First-principles data

At the r²SCAN+rVV10 level, one V atom on a free-standing graphene membrane with a N-substituted one-ring nanopore (6 C atoms missing, 6 rim atoms replaced by N) (remark: this method missed its lab check) shows a maximum binding energy over all sites, relative to the free atom (positive = bound) of 5.96 eV, an adsorption energy at the most stable site relative to bulk V, negative if more stable than the bulk of -1.04 eV and an energy at the most stable site relative to an adatom on the pristine sheet of -4.87 eV. According to r2SCAN, the interstitial-substitutional B-P pair (P on the Cu site) in copper (Fm3̄m, #225) (108-site supercell, 4.03 Å apart, sharing 1 host neighbour, B beside 6 Cu) (remark: not checked against measurements; the lone B has another site of nearly the same energy) has an E_b (positive if bound) of 0.023 eV.